{"compound": "diamond cubic Si", "space_group": "Fd-3m", "system": "Zn on Si's site next to a vacancy of Si, charge -1, spin 1/2, about Cs symmetry, nucleus: Si with 3 Si at 2.36 to 2.41 Å and 1 Zn at 2.76 Å, 3.62 Å from the atom with the most spin, mean of 2 alike", "method": "PBEsol on HSE06 geometries", "remark": "rough, as it's sensitive to the k-mesh; the isotropic part lacks core polarization", "isotropic ²⁹Si hyperfine coupling a [MHz]": -57.4, "axial ²⁹Si hyperfine coupling b (A∥ = a + 2b) [MHz]": -3.96}